r2SCAN predicts that CsCl-type InY has a λ⟨ω²⟩ of 38.7 meV² and a logarithmic moment ω_log of the Eliashberg spectral function at the r2SCAN level, after any spin-orbit correction of 9.5 meV.
r2SCAN gives Bi₂NiPdSr (P2₁/m) a plasma energy ħω_p (r2SCAN) of 3.85 eV, a 300 K resistivity of 8-nm-wide square nanowires calculated with the r²SCAN functional of 45.8 μΩ cm, a r2SCAN electron-phonon resistivity at 77 K in the Ziman approximation of 7.39 μΩ cm, a τ_Drude(300 K) of 9.62 fs, a phonon-limited temperature coefficient of resistivity α (r2SCAN, 300 K) of 0.343 % per K and a maximum-to-minimum directional resistivity ratio from the r²SCAN functional of 2.20.
HSE06 predicts that InLa₃Te₂ (Immm) has a computed energy band gap of 0.00 eV.
HSE06 gives Ba₂O₇SrTi₂ (I4/mmm) a computed minimum direct band gap of 3.63 eV, a computed band gap including spin-orbit coupling of 3.48 eV, a density of 5.74 g/cm³ and an energy above the convex hull of competing phases of 22 meV/atom.
r2SCAN+U predicts that MgNd₂NiO₆ (R3̄) has a heat of formation of -2.78 eV/atom.
r2SCAN predicts that Ba₂OSb₂Zn₂ (P6₃/mmc) has a heat of formation of -1.34 eV/atom.
r2SCAN+D4 predicts that Cd3O(OH)4 (P-3m1) has a magnetic moment of 0.00 μ_B/atom.
r2SCAN, for the best-conducting or the mean polarisation gives BNb₅Si₃ (P6₃/mcm) (remark: above a zero of ε1 at 2.48 eV that is too damped to count) a lowest plasmon energy (best-conducting or mean polarization) of 21.49 eV.
r2SCAN predicts that NaMg2F5 (Cmcm) has a density of 2.71 g/cm³, an energy above the convex hull of competing phases of 71 meV/atom and a cohesive energy of the solid of 4.67 eV/atom.
r2SCAN+rVV10 predicts that AgBHg₂S₄ (1 1 0) (Pmn2₁) has a surface energy σ of 0.35 J m-2.
r2SCAN predicts that PbPdY (P6̄2m) has a magnetic moment of 0.00 μ_B/atom.
Slack's formula on r2SCAN+rVV10's elastic constants predicts that AgInTe₄Zn₂ (I4̄2m) has a Slack-model lattice thermal conductivity κ_L at 300 K of 1.4 W m-1 K-1.